SevenNet-l3i5 (machine-learned potential) predicts that CuInO3 (#160) (uniaxially strained by -1.6% along [0001]) has an atomic volume of 11.7 Å^3/atom. PBEsol+U gives NaLiFe2F6 (#38) (uniaxially strained by +0.5% along [100]) a maximum local spin moment of 3.754 μ_B.